Computed values

## amorphous InGaZnO4 with a low mass density of 5.24 g cm⁻³, O atom (bonded to 2 In and 1 Ga at 1.87 to 2.13 Å), melt-quench model no. 2, without defects
r2SCAN results
remark: such values missed their lab check; a learned potential made the glass
C_Q (e²qQ/h) of ¹⁷O: 5.34 MHz
quadrupolar asymmetry parameter ηQ: 0.32